DFT results

crystal  space group  theory  remark  average volume per atom [Å³ per atom]
AsCo₄Ge₃La₂  No. 38  HSE06  doubtful  18.3
Se₂Te  No. 5  LDA  doubtful: it relaxed to a cell whose proportions differ from the given one's by over 8%  25.4